an O vacancy with added F near the interface of amorphous HfO2 on amorphous InGa3Zn2O8, 0.7 Å into the amorphous InGa3Zn2O8 from interface 1
functional: HISS
remark: one site in one model; a nearby site is lower; a lower state of another sort isn't counted; a lower structure may be missing; not checked against measurements
binding energy (positive if bound) relative to a free F atom (Fermi level at the VBM of amorphous InGa3Zn2O8): 1.20 eV
binding energy (positive if bound) relative to a free F atom (Fermi level at mid-gap of amorphous InGa3Zn2O8): 3.11 eV

silicon dangling bond with three silicon neighbors after fluorine addition, close to the interface of SiO2 with Si(001), 0.8 Å on the silicon side of interface no. 2
functional: DFT-HSE06
remark: one site in one model; the site was built around H, so may be tight; a lower structure may be missing; not checked against measurements
binding energy (positive if bound) relative to a free F atom (charge 0 before and after): 5.54 eV
binding energy (positive if bound) relative to a free F atom (Fermi level at the VBM of Si): 5.54 eV
binding energy (positive if bound) relative to a free F atom (Fermi level at mid-gap of Si): 5.54 eV
binding energy (positive if bound) relative to a free F atom (Fermi level at the CBM of Si): 5.24 eV

an O vacancy with added F near the interface of amorphous SiO2 on amorphous InGaZnO4, 0.8 Å into the amorphous InGaZnO4 from interface 1
functional: DFT-HSE06
remark: one site in one model; not checked against measurements
binding energy (positive if bound) relative to a free F atom (charge +1 before and after): 6.82 eV

an O vacancy with added F near the interface of amorphous Al2O3 on amorphous InGaZnO4, 1.2 Å into the amorphous Al2O3 from interface 1
functional: DFT-r2SCAN
remark: one site in one model; includes a wider rearrangement of the stack; not checked against measurements
binding energy (positive if bound) relative to a free F atom (charge +1 before and after): 6.13 eV

an O vacancy with added F near the interface of amorphous Al2O3 on amorphous In3GaZn2O8, 1.3 Å into the amorphous Al2O3 from interface 1
functional: DFT-HSE06
remark: one site in one model; not checked against measurements
binding energy (positive if bound) relative to a free F atom (charge +1 before and after): 6.88 eV

near-interfacial As DB site (backed by one In and two Ga) with fluorine added to it in the Al2O3/In0.5Ga0.5As(110) heterostructure, 1.0 Å into the In0.5Ga0.5As from interface 2, lower (110) face of In0.5Ga0.5As against Al2O3
functional: HISS
remark: one site in one model; the site was built around H, so may be tight; a lower structure may be missing; the passivant doesn't stay bonded at the defect; the defect moves or rebonds away from this site; its depth differs with its charge; not checked against measurements
binding energy (positive if bound) relative to a free F atom (charge -1 before and after): 3.03 eV

an O vacancy with added F near the interface of amorphous HfO2 on amorphous InGaZn4O7, 2.7 Å into the amorphous InGaZn4O7 from interface 1
functional: HISS
remark: one site in one model; not checked against measurements
binding energy (positive if bound) relative to a free F atom (charge +1 before and after): 5.96 eV

O vacancy with added F near the interface of Al2O3 on GaN(0001), 0.8 Å inside the a-Al2O3 layer, measured from interface 1 with the Ga-face (0001) of GaN
functional: DFT-HSE06
remark: one site in one model; not checked against measurements
binding energy (positive if bound) relative to a free F atom (charge +1 before and after): 6.51 eV
binding energy (positive if bound) relative to a free F atom (Fermi level at the CBM of GaN): 5.12 eV

V_O–F complex near the a-HfO2/a-In3GaZn2O8 interface, 2.0 Å into the a-HfO2 from interface 1
functional: DFT-r2SCAN
remark: one site in one model; a lower structure may be missing; not checked against measurements
binding energy (positive if bound) relative to a free F atom (Fermi level at the VBM of amorphous In3GaZn2O8): 3.45 eV
binding energy (positive if bound) relative to a free F atom (Fermi level at mid-gap of amorphous In3GaZn2O8): 4.04 eV
binding energy (positive if bound) relative to a free F atom (Fermi level at the CBM of amorphous In3GaZn2O8): 4.63 eV

V_O–F complex near the a-Al2O3/a-SiO2 interface, 0.6 Å into the a-Al2O3 from interface 1
functional: HISS
remark: one site in one model; a lower structure may be missing; includes a wider rearrangement of the stack; an unsure charge correction; not checked against measurements
binding energy (positive if bound) relative to a free F atom (Fermi level at the VBM of amorphous Al2O3): 3.75 eV
binding energy (positive if bound) relative to a free F atom (Fermi level at mid-gap of amorphous Al2O3): 7.01 eV